{"formula": "C₂Hf₃Si₂V", "sg": "P3m1", "xc": "PET-OMat-S (machine-learned potential)", "compression modulus [GPa]": 165}
{"formula": "B₄Ta₃Zr", "sg": "Pmm2", "xc": "PET-OMat-S (machine-learned potential)", "compression modulus [GPa]": 247}
{"formula": "Ba₂GeS₂Se₂", "sg": "P2₁/m", "xc": "PBEsol", "compression modulus [GPa]": 32}
{"formula": "FeHfRh₂", "sg": "P4/mmm", "xc": "PBEsol", "remark": "not the ground state", "compression modulus [GPa]": 196}
{"formula": "MoV₃", "sg": "Fm3̄m", "xc": "PBEsol", "compression modulus [GPa]": 217}
{"formula": "ZrAgZnIn", "sg": "P4mm", "xc": "HSE06", "compression modulus [GPa]": 93}
{"formula": "Ga₂MgSr", "sg": "R3m", "xc": "PBEsol", "compression modulus [GPa]": 36}
{"formula": "Ag₂MgS₄Sn", "sg": "P4̄2m", "xc": "SOGGA", "compression modulus [GPa]": 63}